{"formula": "MgCd₂SSe₂", "sg": "Imm2", "case": "(1 0 0) surface plane, t_film = 12.6 Å", "xc": "PBEsol+D3(BJ)", "calculated Eg^dir [eV]": 1.673}
{"formula": "Be₅Zn₅S₈Te₂", "sg": "Cm", "case": "Au dopant on a Zn site (site 3 of 5), 1/10 substitution", "xc": "DFT-HSE06", "remark": "doubtful", "net spin magnetisation per cell [Bohr magnetons]": 0.000, "largest on-site spin moment [Bohr magnetons]": 0.197}